Simulation summary

| Formula | Space group | Functional | Remark | Result |
|---|---|---|---|---|
| phoenicochroite (Pb2CrO5) | - | r2SCAN+rVV10 | - | elastic shear modulus 19 GPa; Young's modulus (Y) 49 GPa |
| W4CrFePtCu | P21/m | r2SCAN meta-GGA | - | net spin moment 0.00 μ_B/atom |
| orthorhombic Ba2Sb2Te5(011) slab | P2_12_12_1 | r2SCAN meta-GGA | perhaps lowered by a distortion | surface energy per unit area 0.30 J/m² |
| TcRu3 | Pmmn | r2SCAN meta-GGA | - | bulk modulus B_0 338 GPa |
| cubic La2O3 | - | r2SCAN meta-GGA | - | net spin moment 0.00 μ_B/atom |
| triclinic FeScSb2O6 | P-1 | r2SCAN+U+rVV10 | - | formation enthalpy -2.12 eV/atom |
| V5Co2 | I4/mmm | r2SCAN meta-GGA | - | crystal density 7.07 g/cm^3; crystal binding energy relative to isolated atoms 4.78 eV/atom; electronic DOS g(E_F) 1.062 per eV per atom |
| MnFeV2O8 | P1 | r2SCAN+U | - | elastic shear modulus 91 GPa; Young's modulus (Y) 233 GPa |